Simulation summary

Calculations on Nb3MnC in No. 8 with r2SCAN meta-GGA yield a shear modulus of 61 GPa and a Young's modulus of 161 GPa. Calculations on Rh2FePb in No. 225 with a learned potential, on a structure that the potential relaxed and DFT didn't yield a volume by a learned potential, on a structure that it relaxed and DFT didn't of 15.41 Å³ per atom, a formation energy by a learned potential, on a structure that it relaxed and DFT didn't of -0.017 eV per atom and an energy above rivals by a learned potential, on a structure that it relaxed and DFT didn't of 102 meV per atom. Calculations on Ca4O3 in No. 147 with r2SCAN meta-GGA yield a formation energy of -2.71 eV per atom. With r2SCAN meta-GGA, we obtain for the (211) surface of Al2SbAs in I-42d a surface energy of 0.82 J/m².